When CoAlSi (space group P2_1/m) is calculated with PBEsol+DMFT at 600 K with a fixed double counting, paramagnetic, the paramagnet's gap by DMFT is 0.0 eV, the mass enhancement by DMFT is 1.19, the electronic heat capacity coefficient γ by DMFT, per formula unit is 4.2 mJ/(mol K²), the largest instantaneous local moment along one axis by DMFT is 1.30 μB and the paramagnet's largest lasting local moment along one axis by DMFT is 0.09 μB. We ran r2SCAN+DMFT at 600 K, paramagnetic on Li3FeN2 (space group Ibam) (double counting: following, bands: r2scan, kelvin: 600) and found that its paramagnet's gap by DMFT is 0.0 eV, its lasting local moment by DMFT is 1.69 μB and its instantaneous local moment by DMFT is 2.45 μB.